[r2SCAN] RbAg3I6 (space group No. 65): maximum first-shell Ag–neighbour separation r_max = 3.109 Å
[r2SCAN] Cu2Cr3SbSe8 (space group No. 166), spins up-up-down: largest on-site spin moment = 3.047 Bohr magnetons, total energy with respect to the solution started from parallel spins = 41.24 meV per Cr atom
[PBEsol] H4NiO2Br2 (space group No. 12): atomic volume = 13.0 Å³/atom
[r2SCAN] Zr3GeP (space group No. 63): mass density = 6.236 g/cm³, ⟨dNN⟩ = 2.562 Å, a-axis length = 3.740 Å, cell length b = 11.46 Å, cell length c = 9.376 Å, average distance from the P site to its 6 nearest neighbors = 2.530 Å
[OFR2] As2OS2 (space group No. 12): me* = 0.48 mₑ
[WC] TiRhCoPb (space group F-43m) (remark: not the ground state): calculated band gap = 0.00 eV
[PBEsol] NiCo4Pd (space group P3m1), on the lattice of PtCo4Pd: ⟨dNN⟩ = 2.486 Å, average distance from the Ni site to its 12 nearest neighbors = 2.604 Å
[SevenNet-0 (machine-learned potential)] Sc2Ti2BiSb (space group No. 107): bulk modulus K = 82 GPa
[r2SCAN] PdSiTe (space group Pca21), +1% biaxial strain in the (100) plane: maximum first-shell Te–neighbour separation r_max = 2.845 Å, strain perpendicular to the (100) plane = -0.543 %
[LDA] Mg3Cd2HgSe6 (space group No. 156), at 2 GPa: direction-averaged hole mass mh (harmonic mean) = 0.308 mₑ
[rev-vdW-DF2] Cr2Se2ClI (space group No. 25), +3% biaxial strain in the (001) plane, other dimensions held: net spin moment = 1.00 μ_B/atom
[vdW-DF-C09] PtIrNi (space group No. 156): calculated band gap = 0.00 eV